Simulation summary

When PCl<sub>3</sub> adsorbed on Ru(0001) bearing a monolayer H overlayer in fcc hollows (adsorbed as the whole molecule, 0.99 per square nanometre) is calculated with vdW-DF2, the shortest interfacial P-Ru bond, adsorbate P to substrate Ru is 2.33 Å.